Calculated properties

ωB97M-V/SMD//B3LYP-D4 run on TS4 for the aqueous cleavage of the Hf-O bond in the Hf(OH)3-OHf(OH)3 cluster model of HfO2 by H3PO4, no further explicit waters, etchant at 1 mol/L, a path on which the metal first binds the new group; at this point: Hf-O forms finished: Wiberg bond order between the central Hf and the leaving O = 0.58, IAO partial charge of the central Hf = 1.92 e, IAO-derived partial atomic charge on the O being displaced = -0.79 e, WBI of the forming Hf–O bond = 0.08
ωB97M-V/SMD//B3LYP-D4 run on second transition state of Hf-O bond rupture in the wet etching of HfO2 by aqueous HF2⁻ (cluster model Hf(OH)3-OHf(OH)3), 4 further explicit waters, etchant at 1 mol/L, a path on which the metal first binds the new group; at this point: Hf-F forms finished: Wiberg bond order between the central Hf and the leaving O = 0.44, IAO partial charge of the central Hf = 1.74 e, IAO-derived partial atomic charge on the O being displaced = -0.83 e, WBI of the forming Hf–F bond = 0.09
ωB97M-V/SMD//B3LYP-D4 run on the first intermediate in the aqueous cleavage of the Hf-O bond of HfF3-OSi(OH)3 (a cluster model of a silicate of Hf) by HCl, 3 further explicit waters, etchant at 1 mol/L, its parts already together, a path on which the metal first binds the new group; at this point: with the bond whole and a new group other than water on the metal finished: Wiberg bond order between the central Hf and the leaving O = 0.69, IAO partial charge of the central Hf = 1.73 e, IAO-derived partial atomic charge on the O being displaced = -0.97 e, Hf-Cl Wiberg bond order (new bond) = 0.70
ωB97M-V/SMD//B3LYP-D4 run on intermediate that forms when the F⁻ ion cleaves the Hf–O bond of an aqueous Hf(OH)F2-OHf(OH)3 cluster representing HfO2, 3 further explicit waters, etchant at 1 mol/L, a path on which the metal first binds the new group; at this point: with the bond whole and a new group other than water on the metal finished: Wiberg bond order between the central Hf and the leaving O = 0.46, IAO partial charge of the central Hf = 1.81 e, IAO-derived partial atomic charge on the O being displaced = -0.83 e